| Compound | Symmetry | Case | Theory | Remark | Result |
|---|---|---|---|---|---|
| rock-salt CaS | Fm-3m | (110) surface, 10.0 Å film | PBE | - | surface formation energy 0.99 J/m² |
| Ti | - | (10-10) surface slab, about 14 Å thick, with Ta for the outermost Ti | PBEsol | - | N(E) within ~0.2 eV of E$_F$ 1.238 states/eV per atom; highest spin moment of any atom 0.009 μ_B |
| β-GaS | P63/mmc | sheet, 2 layers | revPBE+D3(BJ) | - | CBM depth below vacuum 3.76 eV |
| ordered Sn$_{0.2}$Si$_{0.8}$C | #8 | substitutional boron on the carbon site (BC) (site 3 of 5), 1 in 15 | PBEsol | - | ΔE$_{sub}$ 1.26 eV |
| SrBaH4 | P4/mmm | (101) surface, 14.1 Å film | HSEsol | - | CBM depth below vacuum 2.67 eV |
| GeSiO4 | P21/c | - | SevenNet-0 (machine-learned potential) | - | cell volume per atom 8.8 Å³ per atom |
| Si$_3$Ge$_2$Sn | #44 | (100) facet, 6.1 Å film, hydrogen-capped | PBE | - | CBM depth below vacuum 3.53 eV |
| delafossite LaCuO$_2$ | #166 | substitutional zinc on the copper site (ZnCu), 25% Zn | PW91 | doubtful: a missing or small moment may come from starting with too little spin, or none | computed width of the largest electronic gap close to E$_F$ 2.023 eV; computed ε(lowest unoccupied) − ε(highest occupied) 0.000 eV |
| ordered WSe$_{1.5}$Te$_{0.5}$ | #156 | substitutional niobium on the tungsten site (NbW) (next to 6 Se), 1 in 8 | rev-vdW-DF2 | - | ΔE$_{sub}$ -1.11 eV |
| rutile VO$_2$ | #136 | (100) facet, 11.3 Å film | PBEsol | - | N(E) within ~0.2 eV of E$_F$ 0.473 states/eV per atom; spin polarisation of the electronic states near the Fermi level 81.44 %; highest spin moment of any atom 0.913 μ_B |
| Sc5InO9 | Cm | - | PBE | - | hole effective mass m$_h$* harmonically averaged over directions 1.201 mₑ |
| ordered Al$_{0.5}$Ga$_{0.5}$N | #156 | (11-20) facet, 4.7 Å film | PBE0@PBE | - | VBM depth below vacuum 6.74 eV |